{"formula": "CsV2WO8", "sg": "P-3m1", "xc": "r2SCAN+U", "net spin moment [μ_B/atom]": 0.1}
{"formula": "CrMnRuSb", "sg": "F4̄3m", "xc": "r2SCAN", "net spin moment [μ_B/atom]": 0.4}
{"formula": "K₃AgCo₂Br₈", "sg": "P3̄m1", "xc": "r2SCAN+U+rVV10", "net spin moment [μ_B/atom]": 0.0}
{"formula": "KPuSn₂Cl₈", "sg": "P1̄", "xc": "r2SCAN+U", "net spin moment [μ_B/atom]": 0.4}